Simulation summary

| Compound | Symmetry | Functional | Electron band mass [m0] |
|---|---|---|---|
| CaCo2(PO4)2 | C2/c | r2SCAN+U | 19.00 |